DFT results

HSE06 gives a neutral Zn-on-Pt antisite (8-fold site) in La2Pt3Zn4In (P-4m2) (30-atom cell) a density of states within about 0.4 eV of the Fermi level of 0.459 states/eV per atom. r2SCAN+rVV10 gives a C-on-O substitution (C_O) (site 2 of 8) in triclinic BiTaO₄ (doped with 3.12% carbon) a net spin moment of the cell of 2 μB and a largest spin moment on one atom of 1.142 μB. PBEsol predicts that GaAl₂AsSb₂(010) surface (Cm) (film 6.4 angstroms in thickness) has a surface energy of 0.67 J/m². r2SCAN+D3(BJ)-ATM predicts that BaMoSbO₆ (P312) has a density of states within about 0.2 eV of the Fermi level of 0.290 states/eV per atom. HSE06 predicts that a C-on-N substitution (C_N) (site 3 of 3) in Ga₂NAs (Pm) (1 out of 6) (remark: doubtful: it includes the strain energy of another functional's geometry) has a substitution energy of 1.25 eV. r²SCAN predicts that CdHg₂Zn₃S₆ (P3m1) has a lattice constant a of 3.975 Å and a lattice constant c of 19.83 Å. PBEsol+D3(BJ)-ATM predicts that a 2D form of Sb₂S₂Te (R3m) (number of layers: 1) has a calculated smallest direct gap of 1.095 eV. r²SCAN predicts that a neutral Li vacancy in LiAg3Br4 (I-42m) (32-atom cell, from the pure elements) has a formation energy of 3.66 eV. r²SCAN predicts that NiSi(110) surface (P4/mmm) (film 9.2 angstroms in thickness) has a surface energy of 1.08 J/m². PBEsol predicts that MnCo₄ (I4/m) (remark: doubtful) has a net magnetic moment of 0.54 μB per atom. r2SCAN+rVV10 predicts that Fe₅Co₂Ni (Pm) has a density of states within about 0.4 eV of the Fermi level of 0.600 states/eV per atom, a spin polarisation near the Fermi level of -55.67 % and a largest spin moment on one atom of 2.907 μB. r2SCAN+SOC predicts that a neutral B interstitial (Bᵢ) in BaZnIn₃ (I4mm) (25-atom host supercell) has a density of states within about 0.4 eV of the Fermi level of 0.311 states/eV per atom. HSE06 predicts that Sr₂MnO₃F(100) surface (P4/nmm) (film 3.8 angstroms in thickness) (remark: not the ground state) has an ionization potential of 4.89 eV. PBEsol predicts that the (001) surface of Pd3AsSe (C2/m) (6.4 Å film) has a surface energy of 0.33 J/m². PBEsol gives Sn₂GeSiO₈ (P2/m) a transverse speed of sound in a polycrystal of 4.302 km/s and an elastic Debye temperature of 654.9 K. PET-OMat-S (machine-learned potential) gives the neutral Si self-interstitial (Siᵢ) in BaAu₆Si₈ (R3̄) (supercell size: 30 atoms, reference: pure elements) a formation energy of 1.39 eV.